tetragonal PdHf2 in I4/mmm, (110) surface plane, d_slab = 4.6 Å by DFT-PBEsol -> E_vac − EF 4.04 eV
tetragonal molybdenum mononitride (MoN) in I4/mmm, (110) surface plane, d_slab = 6.0 Å by DFT-PBEsol -> E_vac − EF 3.71 eV [lab value: MoN (phase not stated): work function 5.33 eV (capacitor top electrode material)]
trigonal tellurium in P3121, (10-11) surface plane, d_slab = 14.8 Å by PBE+D3(BJ) -> E_vac − EF 5.16 eV [lab value: Te (P3121): work function 4.7 eV (polycrystal, preferred literature value)]
monoclinic Al5Ag in C2/m, (100) surface plane, d_slab = 21.2 Å by DFT-r2SCAN -> E_vac − EF 4.07 eV
scandium diboride (ScB2), (11-20) thin film, t ≈ 8 Å, outermost Sc atoms replaced with Mg by DFT-PBEsol -> E_vac − EF 4.45 eV
monoclinic Nb3CN2 in C2/m, (100) surface plane, d_slab = 4.7 Å by DFT-PBEsol -> E_vac − EF 4.06 eV
ScSbSTe2 in R3m, sheet, 3 layers by DFT-PBEsol (remark: doubtful) -> E_vac − EF 3.30 eV
orthorhombic NiPtGeSi in Pmn21, (100) surface plane, d_slab = 5.3 Å by DFT-PBE -> E_vac − EF 4.64 eV
Al12Ta, (001) thin film, t ≈ 8 Å, outermost Al atoms replaced with Ag by DFT-PBE -> E_vac − EF 4.44 eV
rock-salt cadmium(II) sulfide, (110) surface plane, d_slab = 9.5 Å by DFT-r2SCAN -> E_vac − EF 5.01 eV [lab value: CdS (wurtzite, P63mc): work function 4.4 eV (n-type)]
orthorhombic vanadium disilicide (VSi2) in Fddd, (001) surface plane, d_slab = 8.3 Å by DFT (LDA) -> E_vac − EF 4.43 eV [lab value: VSi2 (P6222): work function 3.2 eV (298 K)]
orthorhombic Ir2MoZrSi2 in Pmn21, (100) surface plane, d_slab = 3.8 Å by DFT-r2SCAN -> E_vac − EF 4.48 eV
EuGe2-type calcium disilicide, (11-20) surface plane, d_slab = 3.9 Å by DFT (LDA) -> E_vac − EF 4.37 eV
rhombohedral TaTiC2 in R-3m, (10-10) surface plane, d_slab = 4.5 Å by DFT-PBEsol -> E_vac − EF 4.35 eV
hexagonal MgLi5 in P-62m, (10-10) surface plane, d_slab = 18.3 Å by RPBE -> E_vac − EF 2.28 eV
B1 lanthanum monotelluride, (001) surface plane, d_slab = 9.7 Å by RPBE -> E_vac − EF 2.67 eV
tetragonal Pt2GeSi in P4mm, (110) surface plane, d_slab = 7.3 Å by DFT-PBE -> E_vac − EF 4.92 eV
orthorhombic Nb3TaO8 in Cmmm, (010) surface plane, d_slab = 3.5 Å by DFT (LDA) -> E_vac − EF 5.68 eV
hexagonal LiC6 in P6/mmm, (10-10) surface plane, d_slab = 7.5 Å by DFT-PBE -> E_vac − EF 5.52 eV
tetragonal indium monobismuthide (InBi) in P4/nmm, (001) surface plane, d_slab = 9.7 Å by DFT-PBE -> E_vac − EF 4.16 eV
rhombohedral PtRh in R-3m, (11-20) surface plane, d_slab = 8.2 Å by DFT-PBEsol -> E_vac − EF 5.15 eV
SnNa3, (100) thin film, t ≈ 10 Å, outermost Na atoms replaced with Cd by r2SCAN+D3(BJ)+SOC -> E_vac − EF 3.26 eV
SnSrP, (001) thin film, approximately 9 Å thick, indexed in the unit cell of the ordered structure by HSEsol (remark: doubtful: this k-mesh is coarse for a metal) -> E_vac − EF 4.65 eV
4H-Ag in P63/mmc, (0001) surface, 7.0 Å film by DFT (LDA) (remark: doubtful) -> E_vac − EF 4.88 eV [lab value: Ag (phase not stated): work function 4.5 eV (W0 in W = W0 + alpha T, extrapolated to 0 K, thermionic emission)]